Formula; Symmetry; Method; Remark; ΔH_f [eV atom⁻¹]
Ti₃IrCo₂; P4/mmm; HSE06; doubtful; -0.74